Simulation summary

hexagonal gadolinium(III) hydroxide; r2SCAN meta-GGA; formation energy -2.06 eV/atom